Calculated properties

Formula; Space group; Method; Volume-specific absorption cross-section σ_abs/V of a small sphere in H₂O (400–700 nm) [μm²/μm³]; Volume-specific absorption cross-section σ_abs/V of a small sphere in H₂O (700–1350 nm) [μm²/μm³]
Ca4CuGa3; Pmm2, orthorhombic; r²SCAN; 32; 6.3
Y2Au2Sn; P4/mbm; r²SCAN; 17; 4.0
Ni2PtZr; I-4m2, tetragonal; r²SCAN; 9.5; 4.5
Rh3AuZn4; Pmmm; r²SCAN; 17; 6.0
Sc3RuGaAl2Ge2; Amm2; r²SCAN; 9.1; 3.8
Ti3Ta2Ge3; P63/mcm; r²SCAN; 16; 4.3
Al5V2Zr; I4/mmm, tetragonal; r²SCAN; 13; 5.2
YSe2S; Cmcm; r2SCAN+rVV10; 31; 0.74
SbSe3Te; P21/m, monoclinic; r2SCAN+rVV10; 15; 4.5
Zr6FeZn2; P-62m; r²SCAN; 14; 5.3
Ca4Pd3Si; Pmm2, orthorhombic; r²SCAN; 27; 7.4
Ag2CSc2; R-3m, rhombohedral; r²SCAN; 25; 7.5